DFT results

Q: What does LAK on r²SCAN geometries give for 3C-SiC (space group F-43m) with 0.926% of the C atoms replaced by Ga (4.5×10²⁰ cm⁻³) (periodic dopants in the neutral charge state, lattice vectors of the r2SCAN-relaxed undoped host, spin-orbit effects omitted) (remark: not checked against measurements)?
A: The energy shift of the lowest minority-spin split CBM level relative to the undoped host is -0.050 eV, the spectral weight of the lowest level of the split conduction band edge (minority spin) is 33 %, the energy shift on doping of the second-lowest component of the split conduction band minimum in the minority-spin channel is 0.032 eV and the minority-spin spectral weight of the second-lowest CBM sublevel is 66 %.